Computed values

SrPtAl (P2₁3) / r2SCAN / Sr 4d partial density of states at the Fermi level per eV per Sr atom 0.34 / Pt 5d partial density of states at the Fermi level per eV per Pt atom 0.14 / Al 3p partial density of states at the Fermi level per eV per Al atom 0.54
Ti2FeRh9 (P4/mmm) / r2SCAN / Ti 3d partial density of states at the Fermi level per eV per Ti atom 0.51 / Fe 3d partial density of states at the Fermi level per eV per Fe atom 0.44 / Rh 4d partial density of states at the Fermi level per eV per Rh atom 0.67
CaIr₂Al₁₀ (Cmcm) / r2SCAN / Ca 3d partial density of states at the Fermi level per eV per Ca atom 0.16 / Ir 5d partial density of states at the Fermi level per eV per Ir atom 0.15 / Al 3p partial density of states at the Fermi level per eV per Al atom 0.11
ScAuAl₂ (P4/mmm) / r2SCAN / Sc 3d partial density of states at the Fermi level per eV per Sc atom 0.62 / Au 5d partial density of states at the Fermi level per eV per Au atom 0.11 / Al 3p partial density of states at the Fermi level per eV per Al atom 0.21
Y₂AuZn₂ (C2/m) / r2SCAN / Y 4d partial density of states at the Fermi level per eV per Y atom 1.23 / Au 5d partial density of states at the Fermi level per eV per Au atom 0.073 / Zn 3d partial density of states at the Fermi level per eV per Zn atom 0.012
Ba₂Ag₃P₄ (Ibam) / r2SCAN / Ba 5d partial density of states at the Fermi level per eV per Ba atom 0.11 / Ag 4d partial density of states at the Fermi level per eV per Ag atom 0.083 / P 3p partial density of states at the Fermi level per eV per P atom 0.39
VNi₂Rh (Pmmn) / r2SCAN / V 3d partial density of states at the Fermi level per eV per V atom 0.87 / Ni 3d partial density of states at the Fermi level per eV per Ni atom 0.37 / Rh 4d partial density of states at the Fermi level per eV per Rh atom 0.39
SrSnTe₃ (Pnma) / r²SCAN+rVV10 / Sr 4d partial density of states at the Fermi level per eV per Sr atom 0.066 / Sn 5s partial density of states at the Fermi level per eV per Sn atom 0.15 / Sn 5p partial density of states at the Fermi level per eV per Sn atom 0.10 / Te 5s partial density of states at the Fermi level per eV per Te atom 0.011 / Te 5p partial density of states at the Fermi level per eV per Te atom 0.34